According to MACE-MPA-0 (machine-learned potential), a neutral N monovacancy (next to 6 In) in In1 N2 Sc1 (Pmmm) (supercell size: 24 atoms, reference: pure elements) has a defect formation energy of 0.90 eV. At the vdW-DF3-opt1 level, neutral H in an interstitial position in Ge3 Si1 Sn3 (Cm) (supercell size: 42 atoms, reference: pure elements) (remark: doubtful: it includes the strain energy of another functional's geometry) shows a defect formation energy of 0.75 eV. According to MACE-MPA-0 (machine-learned potential), a neutral W monovacancy (site 1 of 3) in Nb1 Ta1 W6 (P4/mmm) (supercell size: 32 atoms, reference: pure elements) has a defect formation energy of 4.66 eV. According to LDA, a neutral Zr vacancy (4-fold site) in Zr3PbO8 (I-42m) (24-atom cell, from the pure elements) (remark: doubtful: it includes the strain energy of another functional's geometry) has a defect formation energy of 17.45 eV. At the AM05 level, neutral Pb on the Sn site in Pb1 Sn2 Te3 (Immm) (supercell size: 30 atoms, reference: pure elements) (remark: doubtful: it includes the strain energy of another functional's geometry) shows a defect formation energy of -0.31 eV. According to PBEsol, a neutral O interstitial in Cd7ZnSe5Te3 (P3m1) (48-atom cell, from the pure elements) has a defect formation energy of -0.20 eV. At the HSE06 level, a neutral C-on-N antisite (site 2 of 3) in Hf2Zr4CN5 (Pmmm) (48-atom cell, from the pure elements) (remark: doubtful: it includes the strain energy of another functional's geometry) shows a defect formation energy of 1.29 eV. According to r²SCAN, neutral H in an interstitial position in Ca1 Cu4 Mg8 (C2/m) (supercell size: 26 atoms, reference: pure elements) has a defect formation energy of -0.35 eV. At the LDA level, a neutral S monovacancy (6-fold site) in ikunolite (Bi4S3) (R-3m) (28-atom supercell, Bi-rich conditions) (remark: doubtful: it includes the strain energy of another functional's geometry) shows a defect formation energy of 1.64 eV. According to HSE06, a neutral Pt vacancy in Ta3Pt (Pm-3n) (32-atom cell, Ta-rich) (remark: doubtful: it includes the strain energy of another functional's geometry) has a defect formation energy of 3.44 eV. According to PBEsol, a neutral Te monovacancy in La5 Si2 Te1 (Fmmm) (supercell size: 32 atoms, reference: pure elements) has a defect formation energy of 4.05 eV. According to AM05, a neutral Te monovacancy in Hg1 Mg1 Te2 (P-4m2) (supercell size: 32 atoms, reference: pure elements) (remark: doubtful: it includes the strain energy of another functional's geometry) has a defect formation energy of 2.19 eV. According to SevenNet-l3i5 (machine-learned potential), a neutral Pt monovacancy (site 3 of 5) in Mg3 Pt12 Sc1 (P4/mmm) (supercell size: 32 atoms, reference: pure elements) has a defect formation energy of 1.52 eV. According to PBEsol, neutral Cr on the Co site (site 4 of 4) in Co8 Cr1 Hf3 (R3m) (supercell size: 36 atoms, reference: pure elements) (remark: doubtful) has a defect formation energy of 0.46 eV. At the HSE06 level, neutral He in an interstitial position in Al5 Ni2 Ti1 (I4/mmm) (supercell size: 32 atoms, reference: pure elements) (remark: doubtful: it includes the strain energy of another functional's geometry) shows a defect formation energy of 5.14 eV. According to SevenNet-0 (machine-learned potential), a neutral H monovacancy in F2 H1 Na1 (Pnnm) (supercell size: 32 atoms, reference: pure elements) has a defect formation energy of 2.93 eV. At the HSE06 level, neutral Si on the Ge site (site 6 of 7) in Ge7 Si1 (Pm) (32-atom supercell, Si-rich conditions) (remark: doubtful: it includes the strain energy of another functional's geometry) shows a defect formation energy of 0.04 eV. At the PBEsol level, a neutral Al monovacancy (next to 8 Al, 2 Nb and 2 W) in Al6 Nb1 W1 (C2/m) (supercell size: 24 atoms, reference: pure elements) shows a defect formation energy of 0.94 eV. According to WC, a neutral Cs monovacancy in C1 Cs1 O3 (R-3c) (supercell size: 40 atoms, reference: pure elements) (remark: doubtful: it includes the strain energy of another functional's geometry) has a defect formation energy of 3.43 eV. According to PBEsol, neutral Si on the Fe site in Co3 Fe1 Si4 (R3) (supercell size: 32 atoms, reference: pure elements) has a defect formation energy of 2.31 eV. At the BEEF-vdW level, a neutral Ni monovacancy (site 2 of 2) in Ag1 In5 Ni2 Pd2 (P3m1) (supercell size: 30 atoms, reference: pure elements) shows a defect formation energy of 0.34 eV. At the r²SCAN level, a neutral Zr monovacancy in Al6 Sc2 Zr1 (P6/mmm) (supercell size: 54 atoms, reference: pure elements) shows a defect formation energy of 2.59 eV. According to rMS-RPBEl, neutral Sn on the Si site (site 3 of 6) in Ge2 Si3 Sn1 (Pm) (supercell size: 24 atoms, reference: pure elements) (remark: doubtful: it includes the strain energy of another functional's geometry) has a defect formation energy of 0.40 eV. At the SG4 level, a neutral Ag monovacancy (site 4 of 5) in Ag15 Pt1 (P-6m2) (32-atom supercell, Pt-rich conditions) (remark: doubtful: it includes the strain energy of another functional's geometry) shows a defect formation energy of 0.99 eV.